First-principles data

crystal & space group & system & lab value & theory & result \\
\hline
Nb$_{5}$Sc$_{4}$C$_{4}$N$_{5}$ & P$\bar{3}$m1 & spin-orbit: if heavy & - & isotropic Eliashberg theory in r2SCAN & superconducting T$_{c}$ within the isotropic approximation to Eliashberg theory 13.4 K \\
zirconium oxide (Zr$_{2}$O) & P$\bar{3}$m1 & - & - & isotropic Eliashberg theory in r2SCAN & superconducting T$_{c}$ within the isotropic approximation to Eliashberg theory 0.2 K \\
Mo$_{6}$HgS$_{8}$ Chevrel phase & - & - & Mo6HgS8 (monoclinic Mo2S3 type): superconducting temperature 6.3 K (synthesised at high pressure, not Chevrel phase) & isotropic Eliashberg theory in r2SCAN & superconducting T$_{c}$ within the isotropic approximation to Eliashberg theory 18.4 K \\
lithium cobalt boride (LiCoB$_{4}$) & Cmmm & spin-orbit: if heavy & - & isotropic Eliashberg theory in r2SCAN & superconducting T$_{c}$ within the isotropic approximation to Eliashberg theory 1.3 K \\
TiZr$_{6}$N$_{6}$H$_{2}$ & R$\bar{3}$m & - & - & isotropic Eliashberg theory in r2SCAN & superconducting T$_{c}$ within the isotropic approximation to Eliashberg theory 10.0 K \\
magnesium hafnium boride (Mg$_{2}$HfB$_{6}$) & P6/mmm & spin-orbit: if heavy & - & Eliashberg theory (on r2SCAN's linear response, with PBEsol's spin-orbit correction) & superconducting T$_{c}$ within the isotropic approximation to Eliashberg theory 1.5 K; anisotropic Eliashberg T$_{c}$ (r2SCAN, with any spin-orbit correction) 41.8 K; electron-phonon coupling parameter λ$_{el}$-ph 0.43; logarithmic average phonon frequency ω$_{log}$ in r2SCAN, including any spin-orbit correction 52.3 meV; γ (r2SCAN, with SOC correction if any) 5.49 mJ/(mol K²); defect-free London length λ$_{L}$ calculated with r2SCAN, including the spin-orbit correction if any 46 nm \\
PdBi$_{3}$ intermetallic & Pnma & - & - & isotropic Eliashberg theory in PBEsol & superconducting T$_{c}$ within the isotropic approximation to Eliashberg theory 3.1 K \\
NiCuSi4 & P4/mmm & spin-orbit: if heavy & - & isotropic Eliashberg theory in r2SCAN & superconducting T$_{c}$ within the isotropic approximation to Eliashberg theory 2.3 K \\
Nb$_{5}$C$_{4}$N & C2/m & - & - & isotropic Eliashberg theory in r2SCAN & superconducting T$_{c}$ within the isotropic approximation to Eliashberg theory 20.1 K \\
SrCa3Al3Si5 & P3m1 & - & - & isotropic Eliashberg theory in r2SCAN & superconducting T$_{c}$ within the isotropic approximation to Eliashberg theory 7.2 K \\
RhBi2 & P-1 & - & RhBi2 (phase not stated): superconducting temperature 2.9 K & isotropic Eliashberg theory in r2SCAN & superconducting T$_{c}$ within the isotropic approximation to Eliashberg theory 0.0 K \\
MgZr3Tc8 & P3m1 & spin-orbit: if heavy & - & isotropic Eliashberg theory in r2SCAN & superconducting T$_{c}$ within the isotropic approximation to Eliashberg theory 12.6 K \\